DFT results

(0001)-oriented wurtzite Al$_{0.67}$Sc$_{0.33}$N between shorted (111)-oriented platinum electrodes, 8 cation planes thick, ordered alloy with zigzag chains of the rarer cation, fcc Pt strained to fit the film, abrupt single-domain model, polarized from bottom to top, with one added H atom in the layer of cation plane 3 from the bottom, one per 55 Å², neutral cell, planes counted from the interface that the polarization points away from by r²SCAN+rVV10 (remark: not checked against measurements) → change in band position relative to the Fermi level in cation plane 1 on introducing the defect -0.23 eV, change in band position relative to the Fermi level in cation plane 2 on introducing the defect -0.35 eV, change in band position relative to the Fermi level in cation plane 3 on introducing the defect -0.74 eV, change in band position relative to the Fermi level in cation plane 4 on introducing the defect -0.54 eV, change in band position relative to the Fermi level in cation plane 5 on introducing the defect -0.45 eV, change in band position relative to the Fermi level in cation plane 6 on introducing the defect -0.32 eV
(0001)-oriented wurtzite AlN between shorted (110)-oriented tungsten electrodes, 8 cation planes thick, bcc W strained to fit the film, abrupt single-domain model, polarized from bottom to top, with one N vacancy in the layer of cation plane 7 from the bottom, one per 42 Å², neutral cell, planes counted from the interface that the polarization points away from by r²SCAN+rVV10 (remark: not checked against measurements) → change in band position relative to the Fermi level in cation plane 1 on introducing the defect -0.05 eV, change in band position relative to the Fermi level in cation plane 2 on introducing the defect -0.24 eV, change in band position relative to the Fermi level in cation plane 3 on introducing the defect -0.45 eV, change in band position relative to the Fermi level in cation plane 4 on introducing the defect -0.65 eV, change in band position relative to the Fermi level in cation plane 5 on introducing the defect -0.86 eV, change in band position relative to the Fermi level in cation plane 6 on introducing the defect -1.06 eV